First-principles data

1. fcc aluminum(001) surface, slab thickness = 16.1 Å: DFT-r2SCAN vacuum work function 4.2 eV; vs measured: work function = 4.41 eV (fcc, (001) face)
2. Mo1 W3(010) surface in Cmmm, orthorhombic, slab thickness = 9.0 Å: DFT-r2SCAN vacuum work function 4.8 eV
3. Janus PtSSe in P3m1, trigonal, two-dimensional (2D) nanosheet, thickness of 3 layers: PBE+D3(BJ) (remark: doubtful) vacuum work function 5.6 eV
4. Cu1 Sn4, thin film exposing the (110) face, thickness of about 8 Å, with substitution of the outermost Sn by Al: DFT-PBEsol vacuum work function 4.3 eV